DFT results

Formula & Symmetry & Method & MLIP-relaxed volume [Å³/atom] & MLIP formation energy (MLIP-relaxed structures) [eV atom⁻¹] & Formation energy with respect to competing phases, with relaxations and energies from the same ML interatomic potential [meV per atom] \\
\hline
ZnIr4B & P-6m2 & the learned potential PET-MAD, at its own relaxed structure and not DFT's & 12.96 & -0.097 & 125 \\
MgPtIn & F-43m & the learned potential PET-MAD, at its own relaxed structure and not DFT's & 21.15 & -0.685 & 12 \\
orthorhombic TiPtB & Cmcm, orthorhombic & the learned potential PET-MAD, at its own relaxed structure and not DFT's & 12.09 & -0.953 & 100 \\
cubic Zr$_3$Sb & Pm$\bar{3}$n, cubic & the learned potential PET-MAD, at its own relaxed structure and not DFT's & 22.19 & -0.538 & 48 \\
AlSiS4 & C2/m & the learned potential PET-MAD, at its own relaxed structure and not DFT's & 25.23 & -0.760 & 138 \\
La3Ge2I3 & C2/m & the learned potential PET-MAD, at its own relaxed structure and not DFT's & 33.64 & -1.365 & 57 \\
rhombohedral ZrTiCoSb$_2$ & R3m, rhombohedral & the learned potential PET-OMATPES, at its own relaxed structure and not DFT's & 20.11 & -0.610 & 127 \\
cubic PdTeSe & P2$_1$3, cubic & the learned potential PET-MAD, at its own relaxed structure and not DFT's & 22.96 & -0.295 & 46 \\
hexagonal Ca$_2$IrAuAs$_2$ & P$\bar{6}$m2, hexagonal & the learned potential PET-MAD, at its own relaxed structure and not DFT's & 21.93 & -0.868 & 64 \\
tetragonal Au$_2$Zn$_2$Sn & I4/mmm, tetragonal & the learned potential PET-MAD, at its own relaxed structure and not DFT's & 18.64 & -0.122 & 73 \\
rhombohedral NaCu$_2$Zn$_2$As$_3$ & R$\bar{3}$m, rhombohedral & the learned potential PET-MAD, at its own relaxed structure and not DFT's & 18.56 & -0.167 & 122 \\
Mg2GaNbO6 & R3 & the learned potential PET-MAD, at its own relaxed structure and not DFT's & 10.39 & -2.746 & 46 \\
hexagonal TaBeB & P6$_3$/mmc, hexagonal & the learned potential PET-MAD, at its own relaxed structure and not DFT's & 9.87 & -0.648 & 20 \\
trigonal Mo$_2$B$_2$P & P$\bar{3}$m1, trigonal & the learned potential PET-MAD, at its own relaxed structure and not DFT's & 11.52 & -0.331 & 227 \\
orthorhombic SbTe & Cmcm, orthorhombic & the learned potential PET-MAD, at its own relaxed structure and not DFT's & 30.40 & 0.029 & 159 \\
trigonal Zr$_2$PI$_2$ & P$\bar{3}$m1, trigonal & the learned potential PET-MAD, at its own relaxed structure and not DFT's & 27.07 & -1.371 & -68 \\
tetragonal Ti$_2$Ir$_3$Au$_3$ & P4/mmm, tetragonal & the learned potential PET-MAD, at its own relaxed structure and not DFT's & 16.12 & -0.466 & 122 \\
rhombohedral RbBiO$_2$ & R$\bar{3}$m, rhombohedral & the learned potential PET-MAD, at its own relaxed structure and not DFT's & 18.54 & -1.352 & 119 \\
BaPt3P & P4mm & the learned potential PET-MAD, at its own relaxed structure and not DFT's & 19.41 & -0.881 & 43 \\
rhombohedral PdBO$_2$ & R$\bar{3}$m, rhombohedral & the learned potential PET-MAD, at its own relaxed structure and not DFT's & 8.33 & -1.028 & 721 \\
tetragonal BaPdSbF & P4/nmm, tetragonal & the learned potential PET-MAD, at its own relaxed structure and not DFT's & 23.20 & -2.092 & 39 \\
cubic PdBe$_3$ & Pm$\bar{3}$n, cubic & the learned potential PET-MAD, at its own relaxed structure and not DFT's & 9.95 & -0.219 & 178 \\
hexagonal KTiSb$_2$ & P$\bar{6}$m2, hexagonal & the learned potential PET-MAD, at its own relaxed structure and not DFT's & 27.79 & -0.493 & 87 \\
trigonal CsSn$_2$ & P$\bar{3}$m1, trigonal & the learned potential PET-MAD, at its own relaxed structure and not DFT's & 42.15 & -0.293 & 43 \\
monoclinic HgCd$_3$As$_2$I$_2$ & P2$_1$, monoclinic & the learned potential PET-MAD, at its own relaxed structure and not DFT's & 34.73 & -0.379 & -5 \\
hexagonal ZnHf$_4$N$_3$ & P6$_3$/mmc, hexagonal & the learned potential PET-MAD, at its own relaxed structure and not DFT's & 13.47 & -1.454 & 56 \\
rhombohedral BiTiS$_2$ & R$\bar{3}$m, rhombohedral & the learned potential PET-MAD, at its own relaxed structure and not DFT's & 21.99 & -1.116 & 18 \\
rhombohedral Hg$_3$Zn$_4$ & R$\bar{3}$m, rhombohedral & the learned potential PET-MAD, at its own relaxed structure and not DFT's & 19.80 & 0.055 & 55 \\
hexagonal ZrHSe & P$\bar{6}$m2, hexagonal & the learned potential PET-MAD, at its own relaxed structure and not DFT's & 14.14 & -1.140 & 16 \\
cubic Ti$_6$IrP & Pm$\bar{3}$, cubic & the learned potential PET-MAD, at its own relaxed structure and not DFT's & 15.26 & -0.650 & 145 \\
tetragonal CaMgSn$_2$As$_2$ & P4mm, tetragonal & the learned potential PET-MAD, at its own relaxed structure and not DFT's & 25.68 & -0.559 & 163 \\
Ti3B4C & R-3m & the learned potential PET-MAD, at its own relaxed structure and not DFT's & 8.98 & -1.097 & -9 \\